Task: estimate the r2SCAN result for Ca₃LaTi₄O₁₂ (Pm).
Answer: density of states N(E) averaged over approximately E_F ± 0.4 eV 0.214 states/eV per atom

Task: estimate the HSE06 result for Zr₃Ir₂RhAl₃ (P-62m).
Answer: density of states N(E) averaged over approximately E_F ± 0.2 eV 0.450 states/eV per atom

Q: What does HSE06+D3(BJ) give for a neutral In vacancy (site 7 of 8) in In₈TeS₂Se₅ (P3m1) (48-atom simulation cell) (remark: doubtful: the run may have ended in a false, metastable or unconverged electronic or spin state)?
A: The computed maximum gap around the Fermi energy is 0.803 eV and the computed E_LUMO − E_HOMO is 0.000 eV.

Task: estimate the PET-MAD-S 1.6+D3(BJ) (machine-learned potential) result for a 2D sheet of SrBiSe₂F (P4/nmm) (1L nanosheet).
Answer: cleavage energy 0.60 J/m^2

Task: estimate the HISS+SOC result for the (100) face of CdHg₂STe₂ (Imm2) (t_film = 8.9 Å).
Answer: electron affinity 4.33 eV

Q: What does PBEsol give for a neutral N vacancy (site 2 of 3) in Mg₃MoN₄ (C2/m) (48-atom simulation cell)?
A: The total spin magnetic moment of the cell is 0.999 μB.

Q: What does r2SCAN+D3(BJ)+SOC give for a P atom occupying a N lattice site (site 1 of 4) in Y₃Sc₅N₈ (C2/m) (1/16 substitution)?
A: The energy of substitution is 3.03 eV.

Task: estimate the PBEsol result for the (110) surface of V5RhPt4 (P4/mmm) (7.6 Å film).
Answer: work function Φ 4.87 eV

Q: What does WC give for S substituting for As in K2Ca2PAs (P4mm) (1 in 4) (remark: doubtful: it includes the strain energy of another functional's geometry)?
A: The energy of substitution is -0.68 eV.

Q: What does r2SCAN-L give for Mo substituting for W in V3W (P4/mmm) (1 in 8)?
A: The density of states N(E) averaged over approximately E_F ± 0.4 eV is 1.362 states/eV per atom.

Task: estimate the vdW-DF-cx result for a Fe atom occupying a Mg lattice site (4-fold site) in Mg₃BN₃ (P6₃/mmc) (1/18 substitution).
Answer: total spin magnetic moment of the cell 4.06 μB and maximum local spin moment 3.384 μB

Task: estimate the EAM (force field) result for FeCoPt (Imm2).
Answer: G_VRH 46.74 GPa, Hill Young's modulus E_H 129.8 GPa, polycrystalline Poisson's ratio ν (Hill average) 0.389, polycrystalline longitudinal sound velocity 4.255 km s⁻¹, polycrystalline transverse sound velocity 1.817 km s⁻¹ and Debye temperature derived from elastic moduli 266.2 K

Q: What does HSE06 give for an In atom occupying a Mg lattice site in Mg₂MoPd₉ (P4/mmm) (1/8 substitution)?
A: The energy of substitution is -0.14 eV.

Q: What does r2SCAN give for a (001)-cut slab of Ta₂W₃ (approximately 8 Å thick, {100} in cubic notation, with niobium replacing the outermost tungsten)?
A: The work function Φ is 3.96 eV.

Q: What does HSE06 give for Sc₄SnGeO₄ (Cmmm) (remark: doubtful: it includes the strain energy of another functional's geometry)?
A: The ΔE_f is -2.58 eV/atom.

Q: What does r2SCAN give for Sn₈As₆SeS (Immm)?
A: The ρ is 6.485 g/cm3, the mean nearest-neighbour (NN) spacing is 2.864 Å, the unit-cell parameter a is 8.156 Å, the cell length b is 8.166 Å, the unit-cell parameter c is 11.61 Å and the mean bond length at the S site for 6-fold coordination is 2.917 Å.

Q: What does r2SCAN give for the (11-20) face of TaNb₂WC₄ (R3m) (t_film = 6.3 Å)?
A: The density of states N(E) averaged over approximately E_F ± 0.2 eV is 0.443 states/eV per atom.

Task: estimate the PBEsol+D3(BJ) result for the (11-20) face of BaSrSeTe (R3m) (t_film = 7.0 Å).
Answer: electron affinity 2.68 eV

Task: estimate the r2SCAN result for a neutral Ag vacancy in Ba₂AgZn₄Al₃ (P-4m2) (40-atom simulation cell).
Answer: average outward breathing displacement of the defect's nearest neighbours -0.041 Å and maximum atomic displacement in the host lattice 0.066 Å

Q: What does BEEF-vdW give for Ti2Ir2Au (P4/mbm)?
A: The density of states N(E) averaged over approximately E_F ± 0.4 eV is 0.627 states/eV per atom.

Q: What does PBEsol give for a Pd atom occupying a Rh lattice site (site 4 of 4) in Ru₂Rh (P3m1) (x_Pd = 25%)?
A: The unit-cell parameter a is 2.696 Å, the unit-cell parameter c is 25.66 Å, the average distance from the impurity site to the 12 nearest atoms is 2.709 Å and the per-atom volume change ΔV/V_0 is 0.662 %.

Task: estimate the HSE06 result for Cr3C2 (Cmcm).
Answer: density of states N(E) averaged over approximately E_F ± 0.4 eV 0.489 states/eV per atom

Task: estimate the r2SCAN result for a Cd atom occupying a Zn lattice site in AgZn₄In (F-43m) (1/16 substitution).
Answer: unit-cell parameter a 7.487 Å, average distance from the impurity site to the 6 nearest atoms 2.907 Å and per-atom volume change ΔV/V_0 5.219 %

Task: estimate the PBEsol result for a (001) film of MgTaGe (about 14 Å thick (on the ordered crystal's own axes), with In for the outermost Mg).
Answer: work function Φ 4.58 eV